r2SCAN+D3(BJ) run on YBrClI (P-1), -0.5% uniaxial strain along [010] (remark: doubtful) finished: average electron effective mass = 1.29 m0
PET-MAD-S 1.6 (machine-learned potential) run on VS2 (P42/mnm), +3.38% shear strain between [001] and [110] finished: total energy per atom referenced to zero strain = 4.850 meV atom⁻¹, shear stress = 2.604 GPa
DFT-HSE06 run on BaLi4Se3 (Cmcm) finished: theoretical Eg = 3.39 eV
PBEsol+DMFT run on CoPt (Pmma), at 20 GPa finished: max. long-lived d moment (PM state) = 1.017 μ_B, maximum short-time (τ = 0) d-shell moment = 1.694 μ_B, ratio of the quasiparticle effective mass to the band mass = 2.213